{"compound": "SrLaMn2O6", "space_group": "Imm2", "method": "r2SCAN+U", "local magnetic moment on Mn [Bohr magnetons]": 3.11}
{"compound": "ScRuPtZn", "space_group": "Pmmm", "method": "r²SCAN", "Pt–Zn nearest-neighbor distance [Å]": 2.69, "Sc–Ru nearest-neighbor distance [Å]": 2.69}